DFT results

With r2SCAN+rVV10, we obtain for the band of the symmetric Si-C stretch of CH3 bonded to Si (mixed with the motion of the slab's own bonds; symmetric Si-O stretch of O bonded to two Si; one mode per cell) at the reacting site after the step O-H* + SiMe3(NMe2) → O-SiMe3* + HNMe2 on dehydrated a-SiO₂ with 1.4 free OH groups per nm² and strained, exposed Si atoms (cell area 1.5 nm²) (remark: one small patch, and a learned potential made the glass; the product may have lower forms) an avg. bond length (stretching bonds) of 1.859 Å and a Cartesian interatomic force constant along the bond of 15.4 eV/Å².
Calculations on the band of the Hf-O stretch of OH bonded to three Hf (the lower in wavenumber of 2 such; one mode per cell) at the reacting site before the step O-H* + O-HfCl3* → (O)2HfCl2* + HCl (earlier: HfCl4 binds at O-H and loses Cl as HCl; one surface proton had also moved) on OH-terminated monoclinic HfO₂(001) (7.6 bridging OH nm⁻²) (cell area 1.1 nm²) with r2SCAN+rVV10 yield an avg. bond length (stretching bonds) of 2.225 Å and a Cartesian interatomic force constant along the bond of 3.5 eV/Å².
Calculations on the band of the antisymmetric Si-O stretch of O bonded to C and Si (mixed with the skeletal bend at Si bonded to C, N and two O; one mode per cell) at the reacting site after the step N-H* + Si(nPr)(OMe)3 → N-Si(nPr)(OMe)2* + MeOH on β-Si₃N₄(0001) with surface densities of 6.0 nm⁻² for NH₂ and 6.0 nm⁻² for NH (cell area 1.5 nm²) with rev-vdW-DF2 (remark: the product may have lower forms) yield an avg. bond length (stretching bonds) of 1.662 Å.
Calculations on the band of the antisymmetric N-C stretch of CH3 bonded to N (one mode per cell) at the reacting site after the step SiMe3(NMe2) → SiMe3* + NMe2* on pristine Al(111) (cell area 1.1 nm²) with DFT-PBEsol (remark: the product may have lower forms) yield an avg. bond length (stretching bonds) of 1.443 Å.
With rev-vdW-DF2, we obtain for the band of the Pt-C stretch of CH3 bonded to Pt (one mode per cell) at the reacting site after the step Pt(MeCp)Me3 → Pt(MeCp)Me2* + Me* on Ru(0001) with 0.25 ML of O in hcp hollows, (2×2) (cell area 1.0 nm²) (remark: the product may have lower forms) an avg. bond length (stretching bonds) of 2.094 Å.
Calculations on the band of the symmetric Al-C stretch of CH3 bonded to Al (3 modes per cell) at the reacting site after the step O-SiMe3* + Al2Me6 → O-Al2Me5* + SiMe4 (earlier: SiMe3(NMe2) binds at O-H and loses NMe2 as HNMe2) on hydroxylated α-Al₂O₃(0001) (15.3 bridging OH/nm²) (cell area 1.4 nm²) with r2SCAN+rVV10 (remark: the product may have lower forms) yield an avg. bond length (stretching bonds) of 1.983 Å and a Cartesian interatomic force constant along the bond of 10.7 eV/Å².
Calculations on the band of the antisymmetric Ag-N stretch of N bonded to two Ag and two C (mixed with the torsion of CH3 bonded to N; skeletal bend at N bonded to two Ag and two C; one mode per cell) at the reacting site after the step SiMe3(NMe2) → SiMe3* + NMe2* on pristine Ag(111) (cell area 1.2 nm²) with r2SCAN+rVV10 (remark: the product may have lower forms) yield an avg. bond length (stretching bonds) of 2.280 Å, a Cartesian interatomic force constant along the bond of 3.2 eV/Å² and a participation of the named motion in the band of 24 %.
With rev-vdW-DF2, we obtain for the band of the Mo-O stretch of O bonded to Ga and Mo (mixed with the Ga-O stretch of O bonded to Ga and Mo; one mode per cell) at the reacting site after the step O-H* + MoO2Cl2 → O-MoO2Cl* + HCl on amorphous InGaZnO₄ with 6.9 OH/nm² (cell area 1.2 nm²) (remark: one small patch, and a learned potential made the glass; the product may have lower forms) an avg. bond length (stretching bonds) of 1.843 Å.
With DFT-PBEsol, we obtain for the band of the O-H stretch of OH bonded to Si (one mode per cell) at the reacting site after the step H2O(g) → OH* + H* (at the two atoms of one dimer (bare Si and bare Ge)) on clean 2×1-reconstructed Si(001) surface (cell area 2.4 nm²) (remark: the product may have lower forms) an avg. bond length (stretching bonds) of 0.973 Å.
With DFT-PBEsol, we obtain for the band of the antisymmetric C-H stretch of CH3 bonded to N (the higher in wavenumber of 2 such; 11 modes per cell) at the reacting site after the step Hf(NMe2)4 → Hf(NMe2)3* + NMe2* on p(2×2) asymmetric-dimer phase of bare Ge(100) (cell area 1.3 nm²) (remark: another conformer than in r2SCAN+rVV10; the product may have lower forms) an avg. bond length (stretching bonds) of 1.108 Å.
Calculations on the band of the antisymmetric Mo-N stretch of N bonded to two C and two Mo (mixed with the skeletal bend at N bonded to two C and two Mo; one mode per cell) at the reacting site before the step NMe2* + H* → HNMe2 (earlier: HNMe2 dissociates at a bond to H) on bare Mo(110) (1.1 nm² cell) with DFT-PBEsol yield an avg. bond length (stretching bonds) of 2.181 Å.